Computed values

Compound, Space group, System, Theory, Remark, Result
defect complex of an oxygen vacancy and an added hydrogen atom near the a-HfO₂/a-SiO₂ heterointerface, -, "in the amorphous HfO₂, 2.0 Å away from interface 1", HSE06, one site in one model, "net spin moment, q = -3 0.00 Bohr magnetons; d_min of the H atom (bond to Hf, q = -3) 1.879 Å; net atomic charge on the H atom from IAO population analysis, charge state -3 -0.19 e"
HN(CH₃)₂* → CH₃NHCH₂* + H* on Co/Si-terminated CoSi₂(110), -, -, r2SCAN+rVV10//rev-vdW-DF2, not checked against measurements, reaction energy at infinite separation of the adsorbed species -0.23 eV
subsurface F_i in PtSi(011) (Si termination), -, "axes b < a < c, weakest-bound atom of a 5.1 F atoms/nm² adlayer (4 per cell), rest left on the surface, most stable site 2.37–4.73 Å below the surface", RPBE on rescaled rev-vdW-DF2 geometries, the same calculation in rev-vdW-DF2 missed its lab check on pure metals, energy relative to the F adatom 3.95 eV
Ga3AlP4, P-43m, "B on Ga's site, an ordered alloy, with the pure elements as reservoirs", HSE06, not checked against measurements, defect formation energy at mid-gap 1.37 eV; most stable charge state with the Fermi level at midgap 0.00 e; formation energy E_f of the defect with charge 0 for a Fermi level at the top of the valence band 1.37 eV